Within r2SCAN+rVV10 with HSE06 band edges, an interstitial H atom (H_i) in CsSe3Te (#14) (remark: further charges may be stable) is found to have a transition level ε(1+/1−) measured from the VBM of 0.31 eV and a transition level ε(1+/1−) measured down from the CBM of 0.99 eV.
Within r2SCAN+rVV10 with HSE06 band edges, Al substituting for Ge (Al_Ge) in α-germanium selenide is found to have a transition level ε(1+/0) measured from the VBM of 0.47 eV, a transition level ε(1+/0) measured down from the CBM of 0.88 eV, a transition level ε(0/1−) measured from the VBM of 0.87 eV and a transition level ε(0/1−) measured down from the CBM of 0.49 eV.
Ge substituting for P (Ge_P) in AsP (#12) was studied in r2SCAN+rVV10 with HSE06 band edges (remark: further charges may be stable), where its transition level ε(1+/0) measured from the VBM equals 0.07 eV and its transition level ε(1+/0) measured down from the CBM equals 0.20 eV.
Within HSE06, S substituting for F (S_F) in lithium hydrazinium fluoroberyllate (LiBeN2H5F4) (#33) (Wyckoff position 4a (0.2, 0.89, 0.8)) is found to have a transition level ε(1+/1−) measured from the VBM of 3.20 eV and a transition level ε(1+/1−) measured down from the CBM of 4.33 eV.
Within HSE06, a S antisite on the In site (S_In) in BiIn3S4 (#9) is found to have a transition level ε(3+/1+) measured from the VBM of 0.46 eV and a transition level ε(3+/1+) measured down from the CBM of 0.74 eV.
Within r2SCAN with HSE06 band edges, the O vacancy (V_O) in Ca2Ge7O16 (#117) (Wyckoff position 8i (0.0, 0.38, 0.25)) (remark: further charges may be stable) is found to have a transition level ε(2+/0) measured from the VBM of 2.79 eV and a transition level ε(2+/0) measured down from the CBM of 2.27 eV.
N substituting for Te (N_Te) in CuInMgTe3 (#8) (Wyckoff position 2a (0.84, 0, 0.6)) was studied in DD-RSH-CAM, where its transition level ε(0/1−) measured from the VBM equals 0.69 eV and its transition level ε(0/1−) measured down from the CBM equals 1.16 eV.
Within r2SCAN with HSE06 band edges, Al substituting for Si (Al_Si) in titanium orthosilicate (TiSiO4) (#216) (remark: further charges may be stable) is found to have a transition level ε(0/1−) measured from the VBM of 1.75 eV and a transition level ε(0/1−) measured down from the CBM of 4.10 eV.
Within r2SCAN+rVV10 with HSE06 band edges, an In antisite on the P site (In_P) in indium phosphide (InP) is found to have a transition level ε(2+/1+) measured from the VBM of 0.27 eV, a transition level ε(2+/1+) measured down from the CBM of 1.14 eV, a transition level ε(1+/0) measured from the VBM of 0.64 eV, a transition level ε(1+/0) measured down from the CBM of 0.78 eV, a transition level ε(0/1−) measured from the VBM of 0.99 eV and a transition level ε(0/1−) measured down from the CBM of 0.43 eV.
Within r2SCAN+rVV10 with HSE06 band edges, an interstitial H atom (H_i) in ordered MgTe0.5Se0.5 (#8) is found to have a transition level ε(1+/1−) measured from the VBM of 1.27 eV and a transition level ε(1+/1−) measured down from the CBM of 1.74 eV.
Within PBE0, Al on Si's site next to a vacancy of N in Si2N2O (Cmc21) (remark: Al_Si–v_N can rearrange into a lower defect) is found to have a transition level ε(0/1−) measured from the VBM of 4.57 eV and a transition level ε(1−/2−) measured from the VBM of 5.14 eV.
P on Se's site next to a vacancy of W in 2H-WSe2 (P63/mmc) was studied in HSE06 (remark: P_Se–v_W can rearrange into a lower defect), where its transition level ε(1−/2−) measured from the VBM equals 0.99 eV and its transition level ε(1−/2−) measured down from the CBM equals 0.46 eV.
Within r2SCAN with HSE06 band edges, Al substituting for Zr (Al_Zr) in GeO8Zr3 (#121) (Wyckoff position 4d (0, 0.5, 0.25)) (remark: further charges may be stable) is found to have a transition level ε(2+/1−) measured from the VBM of 0.95 eV and a transition level ε(2+/1−) measured down from the CBM of 4.78 eV.
Within HSE06, Sn substituting for In (Sn_In) in wurtzite indium arsenide is found to have a transition level ε(1+/0) measured from the VBM of 0.47 eV and a transition level ε(1+/0) measured down from the CBM of 0.00 eV.
Within DD-RSH-CAM, O vacancy in In2Ge2O7 (Fd-3m) (site 48f at 0.42 0.12 0.12) (remark: further charges may be stable) is found to have a transition level ε(2+/1+) measured from the VBM of 4.12 eV, a transition level ε(2+/1+) measured down from the CBM of 0.03 eV, a transition level ε(1+/0) measured from the VBM of 4.15 eV and a transition level ε(1+/0) measured down from the CBM of 0.00 eV.
Sr substituting for Hf adjacent to Mg substituting for Hf (Sr_Hf–Mg_Hf) in monoclinic hafnium oxide (#14) was studied in PBE0 (remark: the host may rearrange around Mg_Hf–Sr_Hf(-2); Mg_Hf–Sr_Hf(-4) may not be converged), where its transition level ε(2−/4−) measured from the VBM equals 2.68 eV.
Mg on Al's site in MgAl2SiN4 (I-42m) was studied in r2SCAN with HSE06 band edges (remark: further charges may be stable), where its transition level ε(0/1−) measured from the VBM equals 1.14 eV and its transition level ε(0/1−) measured down from the CBM equals 3.34 eV.
Li on Ca's site in CaGeO3 (P-1) (site 2i at 0.28 0.89 0.87) was studied in HSE06, where its transition level ε(1+/0) measured from the VBM equals 1.10 eV, its transition level ε(1+/0) measured down from the CBM equals 4.13 eV, its transition level ε(0/1−) measured from the VBM equals 1.10 eV and its transition level ε(0/1−) measured down from the CBM equals 4.12 eV.
Within DD-RSH-CAM, a Se antisite on the Cd site (Se_Cd) in Cd3S2Se (#43) (crystallographic site 16b, atomic coordinates (0.01, 0.08, 0.5)) is found to have a transition level ε(2+/1+) measured from the VBM of 0.64 eV, a transition level ε(2+/1+) measured down from the CBM of 1.78 eV, a transition level ε(1+/0) measured from the VBM of 0.92 eV, a transition level ε(1+/0) measured down from the CBM of 1.51 eV, a transition level ε(0/1−) measured from the VBM of 2.22 eV and a transition level ε(0/1−) measured down from the CBM of 0.21 eV.
Mo substituting for As (Mo_As) in AsInLi4O6 (#5) was studied in r2SCAN with HSE06 band edges (remark: further charges may be stable), where its transition level ε(1+/0) measured from the VBM equals 2.89 eV, its transition level ε(1+/0) measured down from the CBM equals 2.00 eV, its transition level ε(0/1−) measured from the VBM equals 3.63 eV and its transition level ε(0/1−) measured down from the CBM equals 1.26 eV.
C on N's site next to Zr on Al's site in wurtzite AlN (P63mc) was studied in PBE0, where its transition level ε(3+/1+) measured from the VBM equals 0.41 eV, its transition level ε(1+/0) measured from the VBM equals 1.51 eV and its transition level ε(0/1−) measured from the VBM equals 5.89 eV.
Within HSE06, F substituting for S (F_S) in HP2-silicon disulfide (4e site (0.41, 0.14, 0.58)) is found to have a transition level ε(1+/0) measured from the VBM of 1.91 eV, a transition level ε(1+/0) measured down from the CBM of 1.95 eV, a transition level ε(0/1−) measured from the VBM of 2.76 eV and a transition level ε(0/1−) measured down from the CBM of 1.10 eV.
Al substituting for Zn (Al_Zn) in CdMg2S4Zn (#121) was studied in r2SCAN with HSE06 band edges, where its transition level ε(1+/0) measured from the VBM equals 3.40 eV and its transition level ε(1+/0) measured down from the CBM equals 0.06 eV.
F substituting for Se (F_Se) in β-gallium(III) selenide (#9) (Wyckoff position 4a (0.13, 0.41, 0.36)) was studied in HSE06, where its transition level ε(1+/1−) measured from the VBM equals 1.51 eV and its transition level ε(1+/1−) measured down from the CBM equals 0.60 eV.